Simulation summary

Crystal, Symmetry, System, Method, Remark, Result
Pb3HgSSe3, Cm, -, HSE06, -, bulk modulus 24 GPa
HfO2, Pbcn, -1.5% uniaxial strain along [001], r²SCAN, -, mean electron effective mass 1.01 m_e
Li2YLuS4, I-4m2, -, r²SCAN-L, -, formation energy -2.04 eV/atom
AuF3, C2/m, on the lattice of CuF3, rev-vdW-DF2, "doubtful: a missing or small moment may come from starting with too little spin, or none", density of states within about 0.2 eV of the Fermi level 0.433 states/eV per atom
LaZnGeI, R-3m, +3.6% equibiaxial strain in (0001), HSE06+D3, -, lattice constant a 4.500 Å; lattice constant c 42.43 Å; density 5.407 g/cm³; mean distance to the nearest neighbour 2.901 Å; shortest distance from Zn to its first shell of neighbours 2.629 Å; longest distance from Zn to its first shell of neighbours 2.689 Å
Zn2PN3, Cmc21, -, GGA-PBEsol, -, volume 10.4 Å³/atom
MgSnTe2, P4/nmm, -, PET-OMAD-S (machine-learned potential), -, lowest optical phonon at the zone centre (negative if imaginary) 19.83 cm⁻¹
NbCu7, Fm-3m, -, GGA-PBEsol, -, density 9.022 g/cm³; mean distance to the nearest neighbour 2.596 Å; lattice constant a 7.343 Å; mean distance from the Cu site to its 12 nearest neighbours 2.596 Å
CuAuAgIn, F-43m, -, r²SCAN, -, density of states within about 0.2 eV of the Fermi level 0.253 states/eV per atom; mean Fermi velocity 13.94 10⁵ m/s
NiFe3O6, Cmmm, uniaxial [001] strain of -3%, AM05, -, net magnetic moment 0.41 μB/atom
Hf2SC MAX phase, P63/mmc, -, r²SCAN, -, volume 14.8 Å³/atom
HgPb3S3Se, Pmmm, -, r²SCAN, -, density 7.952 g/cm³; mean distance to the nearest neighbour 2.889 Å; lattice constant a 4.163 Å; lattice constant b 5.984 Å; lattice constant c 8.361 Å; mean distance from the Hg site to its 6 nearest neighbours 2.890 Å